r²SCAN+U+rVV10 gives a (001)-oriented surface of monoclinic GaCrO<sub>3</sub> (P2<sub>1</sub>/m) an E<sub>surf</sub> of 0.57 J m⁻².
DFT-r2SCAN gives tetragonal ScPtAl<sub>5</sub> (P4/mmm) a minimum site-exchange energy of two unlike atoms of 1.30 eV.
DFT-r2SCAN gives a (103)-oriented surface of tetragonal MgInGaTe<sub>4</sub> (I-4) an E<sub>surf</sub> of 0.41 J m⁻².
HSE06, as a correction to r²SCAN+rVV10 gives a (110)-oriented surface of cubic K<sub>3</sub>BiTe<sub>3</sub> (P2<sub>1</sub>3) an ionisation energy calculated with HSE06 of 5.33 eV and an EA (HSE06, most stable surface) of 3.19 eV.